Simulation summary

* (100)-oriented HfFeNiSi₂ surface (space group No. 119), t_film = 5.5 Å: HISS net spin moment 0.5 μB/atom
* IrCoPtAl (space group No. 99): SCAN+rVV10 net spin moment 0.6 μB/atom
* Cs2VF4 (space group I4/mmm), (100) surface, 4.2 Å film: r2SCAN+D3(BJ)-ATM (remark: not the ground state) net spin moment 0.4 μB/atom
* Mn₃Sn (space group No. 194): BLYP net spin moment 1.2 μB/atom
* (112̄0)-oriented LaCo₂ surface (space group No. 191), t_film = 7.8 Å: HSE06 (remark: doubtful: the cells may be in different spin or electronic states, so their differences needn't come from the stated change) net spin moment 0.9 μB/atom
* (110)-oriented Hf₄MnFe₃ surface (space group No. 123), t_film = 4.4 Å: GGA-PBEsol net spin moment 0.5 μB/atom
* Sc₅Cu₄Al, (101)-cut slab, ≈13-Å-thick layer, film plane {510} in the underlying cubic frame, outermost Cu exchanged for Pd: GAM net spin moment 0.0 μB/atom
* (112̄0)-oriented InCrO₂ surface (space group No. 166), t_film = 4.5 Å: GGA-PBEsol net spin moment 0.7 μB/atom
* Ni (nickel) (space group No. 166): HISS (remark: doubtful: the cells may be in different spin or electronic states, so their differences needn't come from the stated change) net spin moment 0.8 μB/atom; vs measured: Ni (Fm-3m): saturation moment per atom 0.6 μB (bulk)
* Rh₃Sn₄, (100)-cut slab, thickness ≈ 12 Å, Co substituted for the outermost Rh: GGA-PBEsol net spin moment 0.1 μB/atom
* (010)-oriented double perovskite La₂NiRuO₆ surface, t_film = 5.6 Å: HISS (remark: doubtful: the run may have ended in a false, metastable or unconverged electronic or spin state) net spin moment 0.3 μB/atom
* (100)-oriented Sr₂CuGe₂O₇ surface (space group No. 113), t_film = 8.3 Å: GGA-PBEsol net spin moment 0.1 μB/atom
* Mn₄Co₈Zn₃In (space group No. 221): LDA net spin moment 0.9 μB/atom
* Co₄Cu₅ (space group No. 139): r²SCAN net spin moment 0.8 μB/atom
* (110)-oriented CoPt₅Ni₄ surface (space group No. 123), t_film = 7.6 Å: GGA-PBEsol net spin moment 0.6 μB/atom
* Co2Pd2Ni (space group R3m), (11-20) surface, 6.5 Å film: GGA-PBEsol net spin moment 1.0 μB/atom